compound & space group & case & functional & remark & change in the work function from the clean surface's [eV] \\
\hline
Rh & Fm-3m, No. 225 & silver as a solute on the (111) face, unreconstructed vicinal (332) surface, close-packed B-type steps (triangular microfacet), terrace width 12.3 Å, Ag adatom in an fcc hollow site on the terrace, one per 8.0 Å of step length & DFT (PBEsol) & converged only to about 0.04 eV & -0.43 \\
RuAl & Pm-3m, No. 221 & atomic O adsorbate on the (110)-oriented surface, unreconstructed vicinal (5 4 -1) surface, step along [1-11], 10.9 Å terraces, one O per 10.3 Å of step, O at mid-terrace bonded to 1 terrace Al and 2 terrace Ru & DFT (PBEsol) & converged only to about 0.04 eV & 0.08 \\
W & Im-3m & solute Al on the (110) surface, unreconstructed, with the step along [1-11], on the vicinal (5 4 -1) surface with terraces 11.6 Å wide, one Al per 8.2 Å of step, with Al in place of a top-layer W atom at the step's foot & DFT (PBEsol) & converged only to about 0.04 eV & 0.01 \\
NiAl & Pm-3m, No. 221 & atomic H adsorbate on the (110)-oriented surface, H adsorbed in the middle of the terrace on unreconstructed vicinal (5 4 -1), binding to 2 terrace Ni, 10.5 Å wide terraces, one H every 9.9 Å along the [1-11] step direction & DFT (PBEsol) & converged only to about 0.04 eV & -0.03 \\